DFT results

* Ag-Cu-Sn compound Ag3Cu3Sn2 in #38, uniaxial [010] strain of -0.5%: DFT (PBE) distance from Sn to its farthest first-shell neighbor 3.303 angstrom, mean transverse normal strain 0.184 %
* Sn2Ge3Si3 in #6, ε_biax = -2.4% in the (001) plane: DFT (r2SCAN) distance from Sn to its farthest first-shell neighbor 2.629 angstrom, (001) out-of-plane strain 1.031 %
* copper cobalt tin selenide in #42, uniaxial [001] strain of +1.5%: DFT (PBEsol) distance from Sn to its farthest first-shell neighbor 2.635 angstrom, mean transverse normal strain -0.582 %